Computed values

When rhombohedral MgPbSeTe (R3m) is calculated with PET-MAD-S 1.6 (machine-learned potential), the shear modulus (Hill average) is 23.88 GPa, the Young's modulus (Hill average) is 61.15 GPa, the elastic constant C11 is 77.78 GPa, the elastic constant C12 is 31.91 GPa, the elastic constant C13 is 31.30 GPa and the elastic constant C33 is 73.40 GPa.
When Na2CoAlO4 (C2/m) is calculated with PBE, the energy of formation is -1.91 eV per atom.
We ran PBE on ZrSiC2 (P3m1) and found that its computed widest gap near the Fermi level is 0.424 eV and its computed gap between filled and empty levels is 0.424 eV.
As measured, Si0.5Ge0.5 (alloy, amorphous) has an optical gap of 1.45 eV (film, hydrogenated a-Si,Ge:H, about 50 at.% Ge, glow discharge, Tauc plot). We ran HSE06@PBE on SiGe (R-3m) (under -1% of biaxial strain in the (0001) plane ({111} on the underlying cubic axes)) and found that its computed widest gap near the Fermi level is 0.843 eV and its computed gap between filled and empty levels is 0.843 eV.